r2SCAN+rVV10 gives Tl2ZnI4 (P21) a Zn-site Vzz of 0.66 ×10²¹ V/m², a Zn quadrupolar asymmetry parameter ηQ of 0.57, a magnitude of e²qQ/h at the Zn site of 1.96 MHz and a Zn NQR frequency ν_NQR (highest line) of 0.557 MHz.
r2SCAN predicts that BaSr2(BO3)2 (C2/m) has a Ba-site Vzz of -26.3 ×10²¹ V/m², a Ba quadrupolar asymmetry parameter ηQ of 0.46, a magnitude of e²qQ/h at the Ba site of 150 MHz, a Ba NQR frequency ν_NQR (highest line) of 77.7 MHz, a Sr-site Vzz of 6.29 ×10²¹ V/m² and a Sr quadrupolar asymmetry parameter ηQ of 0.02.
r2SCAN predicts that hexagonal Sc2Fe3Ir (P63/mmc) has a Sc-site Vzz of 0.17 ×10²¹ V/m², a Sc quadrupolar asymmetry parameter ηQ of 0.00, a magnitude of e²qQ/h at the Sc site of 0.919 MHz, a Sc NQR frequency ν_NQR (highest line) of 0.197 MHz, a Fe-site Vzz of -5.37 ×10²¹ V/m² and a Fe quadrupolar asymmetry parameter ηQ of 0.46.
r2SCAN gives Ti6InC (R-3) a Ti-site Vzz of -5.25 ×10²¹ V/m², a Ti quadrupolar asymmetry parameter ηQ of 0.37, a magnitude of e²qQ/h at the Ti site of 31.4 MHz, a Ti NQR frequency ν_NQR (highest line) of 6.63 MHz, an In-site Vzz of 2.90 ×10²¹ V/m² and an In quadrupolar asymmetry parameter ηQ of 0.00.
r2SCAN predicts that orthorhombic LaYAl2 (Imm2) has a La-site Vzz of -10.0 ×10²¹ V/m², a La quadrupolar asymmetry parameter ηQ of 0.74, a magnitude of e²qQ/h at the La site of 49.9 MHz, a La NQR frequency ν_NQR (highest line) of 10.1 MHz, an Y-site Vzz of 6.37 ×10²¹ V/m² and an Y quadrupolar asymmetry parameter ηQ of 0.67.
r2SCAN+U gives tetragonal BaSrCu2O4 (P4/mmm) an O-site Vzz of 13.2 ×10²¹ V/m², an O quadrupolar asymmetry parameter ηQ of 0.51, a magnitude of e²qQ/h at the O site of 8.18 MHz and an O NQR frequency ν_NQR (highest line) of 2.35 MHz.
r2SCAN predicts that orthorhombic HfTa3B4 (Pmm2) has a Hf-site Vzz of -5.72 ×10²¹ V/m², a Hf quadrupolar asymmetry parameter ηQ of 0.21, a magnitude of e²qQ/h at the Hf site of 466 MHz and a Hf NQR frequency ν_NQR (highest line) of 99.4 MHz.
r2SCAN+rVV10 predicts that triclinic C10H11N3OS (P-1) has an O-site Vzz of 18.0 ×10²¹ V/m², an O quadrupolar asymmetry parameter ηQ of 0.37, a magnitude of e²qQ/h at the O site of 11.1 MHz, an O NQR frequency ν_NQR (highest line) of 3.26 MHz, a S-site Vzz of 20.8 ×10²¹ V/m² and a S quadrupolar asymmetry parameter ηQ of 0.74.